SeOF2 (No. 1), under 1 GPa pressure
functional: r2SCAN+D3(BJ)
frequency of the lowest Γ-point optical mode (negative values denote imaginary frequencies): 111.4 cm-1

AlCuTi (No. 129)
functional: DFT (r2SCAN)
intrinsic resistivity at 300 K: 35.0 μΩ cm

Ga7N2P4As (No. 160)
functional: PET-OMat-S (machine-learned potential)
K0: 81 GPa

Zn3Ca2 (No. 164)
functional: DFT (r2SCAN)
electronic density of states near the Fermi level (within about 0.2 eV): 0.595 states/eV per atom
polarization-averaged intraband plasma energy: 5.179 eV
in-plane Drude plasma frequency: 5.633 eV
orientationally averaged ρλ figure of merit: 13.86 10⁻¹⁶ Ω m²
ab-plane ρ × λ: 12.46 10⁻¹⁶ Ω m²
ρ0λ along c: 17.89 10⁻¹⁶ Ω m²

Mn2NbTa (No. 123), lattice fixed to that of HfNbMn2
functional: DFT (r2SCAN)
electronic density of states near the Fermi level (within about 0.2 eV): 0.265 states/eV per atom

Mg2CaNP (No. 123)
functional: DFT (PBEsol)
remark: doubtful: the gap is so narrow that the bands may be inverted
orientationally averaged effective hole mass (harmonic average): 0.120 mₑ

Ga2ZnSe4 (No. 111)
functional: PBEsol+D3(BJ)
mean atomic volume: 22.6 Å^3/atom

CoIr3 (No. 221), lattice fixed to that of Ir3Rh
functional: HSE12s
magnetic moment per atom: 0.87 μB/atom